The band of the Zn-O stretch of OH bonded to Zn (mixed with the Zn-O stretch of O bonded to Si and Zn; motion of the slab's own bonds; one mode per cell) at the reacting site before the step Zn-O-H* + Hf(NMe2)4 → Zn-O-Hf(NMe2)3* + HNMe2 (earlier: ZnMe2 binds at O-H and loses Me as CH4, then H2O replaces the grafted group's Me with OH, releasing CH4) on α-cristobalite SiO2(101) surface with 4.9 single silanol groups per nm² (1.6 nm² cell) was studied in PBEsol (remark: not checked against measurements; less sure, as it couples to atoms that were held), where its IR intensity per cell from the dynamic dipole normal to the surface equals 2.3 km/mol.